Calculated properties

Calculations on orthorhombic KCuSc2S4 (Cmcm) with r2SCAN+rVV10 yield a magnetization M of 0.00 Bohr magnetons per atom.